compound  symmetry  case  theory  band gap of the r2SCAN starting point for G0W0 [eV]
LiNO3 (lithium nitrate)  P6122  start: r²SCAN  derived from DFT (r²SCAN)  4.17
soda niter (NaNO$_{3}$)  -  -  derived from DFT (r²SCAN)  3.65
CsTaS4  P21  -  derived from DFT (r²SCAN)  1.61
K10MgSc8GeS20  P2/m  start: r²SCAN  derived from DFT (r²SCAN)  0.98
triclinic Mg$_{3}$Al$_{3}$N$_{5}$  P1  start: r²SCAN  derived from DFT (r²SCAN)  2.92
rhombohedral Ba$_{2}$(VO)$_{3}$(PF$_{6}$)F$_{12}$  R32  start: r²SCAN  derived from DFT (r²SCAN)  4.08
rhombohedral BeCN$_{2}$  R-3m  -  derived from DFT (r²SCAN)  4.07
K2Mo2O7  C2/c  start: r²SCAN  derived from DFT (r²SCAN)  4.53
monoclinic Sr$_{2}$BiFeO$_{6}$  P2$_{1}$/c  start: r²SCAN  DFT (r²SCAN)  0.58
RbAg(NO3)F  P-6m2  -  derived from DFT (r²SCAN)  1.67
rhombohedral BaV$_{2}$F$_{12}$  R-3m  -  derived from DFT (r²SCAN)  3.48
Li2Hg2O2(O2)  P-1  -  derived from DFT (r²SCAN)  0.96